Calculated properties

Within DFT-PBEsol, α-Si3N4 (space group P31c) (biaxially strained by -2.4% in the (0001) plane, cell otherwise fixed) is found to have a static dielectric constant of 8.2. Experiment gives unstrained Si3N4 (α, P31c) a static permittivity of 7.68 (CVD, at 35 GHz, density 3.15 g/cm3). defect chalcopyrite ZnGa2Se4 (space group I-4) (-2% biaxial strain in the (001) plane) was studied in DFT-PBEsol, where its static dielectric constant equals 11.1.